Simulation summary

When CrPd₂Ag (P4/mmm, tetragonal) is calculated with r2SCAN meta-GGA (remark: without LO-TO splitting), the top zone-centre optical mode is 213 cm^-1.
We ran SevenNet-0 (machine-learned potential) on ZnSnO₃ (Amm2, orthorhombic) (remark: without LO-TO splitting) and found that its top zone-centre optical mode is 695 cm^-1.
When Ta₃Nb₃Pt₂ (Pmm2, orthorhombic) is calculated with PET-OMat-S (machine-learned potential) (remark: without LO-TO splitting), the top zone-centre optical mode is 291 cm^-1.
We ran PET-OMat-S (machine-learned potential) on InGaB₅Sb₇ (R3m, rhombohedral) (remark: without LO-TO splitting) and found that its top zone-centre optical mode is 576 cm^-1.
We ran PET-OMat-S (machine-learned potential) on FePd4Si2 (R-3m) (remark: without LO-TO splitting) and found that its top zone-centre optical mode is 281 cm^-1.
We ran PET-OMat-S (machine-learned potential) on Mg5TaO6 (C2/m) (remark: without LO-TO splitting) and found that its top zone-centre optical mode is 528 cm^-1.
We ran DFT (PBEsol) on Al2PAs (R3m) (remark: doubtful: it relaxed to a cell whose proportions differ from the given one's by over 8%; without LO-TO splitting) and found that its top zone-centre optical mode is 416 cm^-1.
We ran rVV10 on C₆H₈Cl₂N₂Ni (P2/c, monoclinic) (under 4.5 GPa) (remark: without LO-TO splitting) and found that its top zone-centre optical mode is 3199 cm^-1.